Calculated properties

According to one-shot HSE06 on r2SCAN+rVV10 orbitals and geometries, a vacuum-separated Hf0.5Zr0.5O2 (011) slab containing 8 cation planes and constructed from the non-centrosymmetric orthorhombic structure (space group Pca2_1) (c as the polar axis, Hf and Zr alternating plane by plane, 3 O removed from each face of the 37 Å² slab cell with 2 F added for each one) (remark: not checked against measurements; the k-mesh can miss a band edge) has a bulk-referenced electron affinity (negative polarization face) of 4.39 eV.
At the HSE06 on r2SCAN+rVV10 geometries level, a substrate-free ZrO2 film 6 cation layers thick, cut parallel to the (010) plane of the non-polar Pbcn crystal (1 adsorbed H2O per face per 26 Å² surface unit cell, indices based on a 5.0 × 5.6 × 5.2 Å unit cell) (remark: not checked against measurements; the Pbcn crystal isn't quite a minimum; it may have no barrier to the lower form; sensitive to the arrangement of H; only metastable; the k-mesh can miss a band edge) shows a bulk-referenced electron affinity (average of the two surfaces) of 2.12 eV.